- MgPtPd2 [P4/mmm], -1% biaxial strain in the (001) plane: optPBE-vdW min. optical phonon freq. at Γ (imag. as negative) 118.1 cm⁻¹
- AlTaTi$_{2}$C$_{2}$ [P3m1, #156]: PBEsol room-temperature resistivity 33 micro-ohm cm